The reaction N-H* + N-Ti(NMe2)3* → (N)2Ti(NMe2)2* + HNMe2 (later ligand exchange; following N-H* + Ti(NMe2)4 → N-Ti(NMe2)3* + HNMe2; the grafted Ti is bonded to one NH of the surface) on β-Si3N4(0001) slab with 6.0 NH2 and 6.0 NH surface sites per nm² (cell area 1.50 nm²) was studied in rev-vdW-DF2//r2SCAN+rVV10 (remark: r2SCAN+rVV10 missed its lab check on barriers; may be largely strain), where its activation energy equals 1.11 eV and its reverse energy barrier from the product state before desorption equals 0.91 eV.

Within rev-vdW-DF2//r2SCAN+rVV10, the reaction O-Ge(OMe)3* + Te(SiMe3)2 → O-Ge(OMe)2(Te(SiMe3))* + SiMe3(OMe) (ligand swap with a co-reactant; following O-H* + Ge(OMe)4 → O-Ge(OMe)3* + MeOH; the grafted Ge is bonded to one O of the surface) on (101) surface of α-cristobalite SiO2 with 4.9 Q³ silanols per nm² (cell area 1.63 nm²) (remark: not checked against measurements; a higher saddle may lie on the way) is found to have an intrinsic activation energy (adsorbed state to transition state) of 0.78 eV, a TS energy relative to isolated reactants of 0.02 eV, a reverse energy barrier from the product state before desorption of 1.63 eV and an overall activation energy (maximum energy increase from any state to any later state, including desorption) of 0.78 eV.

Within rev-vdW-DF2//r2SCAN+rVV10, the etch step F2(g) → 2 F (together on a further Si), with the surface's Si-Si and Si-H parted, and Si-H formed (the first reaction of F2 near the Si-Si dimer bond of (*Si)2(*SiH)SiF) on Si(100)-(2×1), with one H on each dimer atom (1.18 nm² cell) (remark: r2SCAN+rVV10 missed its lab check on barriers; another bond may react more easily; the saddle may be that of another motion) is found to have a barrier height measured from the adsorbed state of 0.00 eV, a transition state energy with respect to the separated reactants of -0.12 eV and an overall barrier (largest rise from any state to a later one) of 0.00 eV.

Within rev-vdW-DF2//r2SCAN+rVV10, the etch step (*Ge)SiBr3 → *GeBr + SiBr2(g) (SiBr2 leaving) on Ge(111), with one H on each top Ge atom (1.25 nm² cell) (remark: r2SCAN+rVV10 missed its lab check on barriers; the saddle may be that of another motion) is found to have an activation energy of 1.45 eV, a backward activation energy E_a,b (adsorbed products as reference) of 0.21 eV and an overall activation energy (maximum energy rise from any state to any later state, desorption included) of 1.77 eV.